First-principles data

Ga substituting for Au in delta-AuSn (P63/mmc) (6.25% Ga) was studied in HISS, where its density of states within about 0.4 eV of the Fermi level equals 0.317 states/eV per atom.
Within rev-vdW-DF2, Au3InSbBi (#11) is found to have a density of states within about 0.4 eV of the Fermi level of 0.423 states/eV per atom.